DFT results

Task: estimate the MACE-MPA-0 (machine-learned potential) result for hexagonal MoN in P63/mmc, #194 (under biaxial strain of -2% in the (0001) plane).
Answer: E(ε) − E(0) 21.76 meV per atom and ⟨σ∥⟩ (tension positive) -18.40 GPa

Task: estimate the PET-OMat-S (machine-learned potential) result for rhombohedral Sn2SeTe in R-3m, #166 (+4.5% strain along the [1-100] axis, no transverse cell relaxation).
Answer: E(ε) − E(0) 11.80 meV per atom and uniaxial stress (tension positive) 2.683 GPa

Q: What does PET-OMat-S (machine-learned potential) give for monoclinic Ag3AuIn4N4I4 in C2, #5 (+2.4% strain along the [010] axis, no transverse cell relaxation)?
A: The E(ε) − E(0) is 2.346 meV per atom and the uniaxial stress (tension positive) is 1.226 GPa.

Q: What does MEAM (force field) give for AlN in Fm-3m (+1.2% shear strain between [001] and [110])?
A: The E(ε) − E(0) is 1.042 meV per atom and the τ_shear is 3.253 GPa.